Computed values

| compound | space group | system | functional | result |
|---|---|---|---|---|
| MgZnV2O6 | Amm2 | parallel magnetic moments | DFT-PBEsol | atomic volume 13.9 A^3/atom |
| Ca2BiI | R-3m | P2/m atomic arrangement with 50% mixed pairs | DFT-r2SCAN | configurational energy (R-3m ordering taken as zero) -0.019 meV atom⁻¹ |